Simulation summary

With PBE+D4, we obtain for the neutral Zn self-interstitial in 6H-ZnS (P63mc) (36-atom cell, S-rich) (remark: doubtful: it includes the strain energy of another functional's geometry) a formation enthalpy of 5.41 eV.
With r2SCAN, we obtain for a neutral Al vacancy in CdZnAl4O8 (F-43m) (28-atom cell, from the pure elements) a formation enthalpy of 12.07 eV.
With PBE, we obtain for a neutral vacancy on the P sublattice (next to 1 Al and 3 Ga) in trigonal Ga3Al2InN3P3 (P31m) (36-atom cell, from the pure elements) a formation enthalpy of 1.24 eV.
Calculations on neutral interstitial H in rhombohedral GeSb2Se2Te2 (R3m) (28-atom cell, from the pure elements) with LDA yield a formation enthalpy of 0.60 eV.
Calculations on a neutral vacancy on the Zr sublattice in rhombohedral Li2ZrTeO6 (R3) (40-atom cell, from the pure elements) with PBEsol (remark: doubtful: it includes the strain energy of another functional's geometry) yield a formation enthalpy of 16.39 eV.
With PET-OMAD-S (machine-learned potential), we obtain for a neutral vacancy on the C sublattice (next to 1 Mo, 2 Ta and 3 V) in monoclinic V2TaMoC4 (C2/m) (32-atom cell, from the pure elements) a formation enthalpy of -0.55 eV.
With MACE-MPA-0 (machine-learned potential), we obtain for a neutral vacancy on the Y sublattice (site 2 of 2) in monoclinic Y2TaNbO8 (C2) (24-atom cell, from the pure elements) a formation enthalpy of 12.52 eV.
With PBE, we obtain for a neutral vacancy on the K sublattice in orthorhombic KNa2AuO2 (Pnnm) (24-atom cell, from the pure elements) a formation enthalpy of 2.40 eV.